Compound  Space group  Case  Functional  max. power factor/τ (T = 300 K) [×10¹⁰ W/(m K² s)]  max. power factor/τ (T = 600 K) [×10¹⁰ W/(m K² s)]  max. power factor/τ (T = 900 K) [×10¹⁰ W/(m K² s)]
BaCaGeO₄  P2₁/m, monoclinic  hole carriers  r2SCAN + spin-orbit coupling  14  17  18